DFT results

| Crystal | Symmetry | Method | Result |
|---|---|---|---|
| K2Zn13Te14 | P42/nmc | r²SCAN+rVV10 | K_0 46 GPa |
| Zn₄Po₃Se | No. 121 | DFT (r2SCAN) | enthalpy of formation -0.43 eV/atom |
| LiRh₄In₅ | No. 83 | r²SCAN+rVV10 | K_0 128 GPa |
| ScGa6 | P4/nbm | DFT (r2SCAN) | K_0 77 GPa |